crystal; space group; case; functional; remark; formation energy [eV]
SnGe4Si7; P1; neutral Si vacancy (site 6 of 7), 24-atom cell, from the pure elements; DFT (PBEsol); doubtful: it includes the strain energy of another functional's geometry; 1.66
monoclinic AlAs3Ga2; P2_1; neutral missing Ga atom (v_Ga) (site 1 of 2), 24-site supercell, all Δμ = 0 relative to the elemental phases; WC; doubtful: it includes the strain energy of another functional's geometry; 3.23
YScGaN3; P3m1; neutral N vacancy (next to 3 Sc and 3 Y), 24-atom cell, from the pure elements; PET-OMAD-S (machine-learned potential); -; 4.29
Ta2NbN3; P-6; neutral Ta vacancy (3-fold site), 36-atom cell, from the pure elements; DFT (PBE); -; 4.49
GaAlN2; P3m1; neutral Al-on-Ga antisite (site 1 of 2), 32-atom cell, from the pure elements; PBE+D3(BJ); doubtful: it includes the strain energy of another functional's geometry; -1.89
Si; I41/amd; neutral Cu interstitial, under -0.8% of biaxial strain in the (001) plane, 32-atom cell, from the pure elements; SevenNet-l3i5 (machine-learned potential); -; 1.21
rhombohedral In2N4ScY; R-3m; neutral Sc-on-Y antisite (Sc_Y), 32-site supercell, all Δμ = 0 relative to the elemental phases; DFT (PBE); -; -0.23
cubic Al3InP4; P-43m; neutral In-on-Al antisite (In_Al), 32-site supercell, all Δμ = 0 relative to the elemental phases; DFT (r2SCAN); doubtful: it includes the strain energy of another functional's geometry; 0.83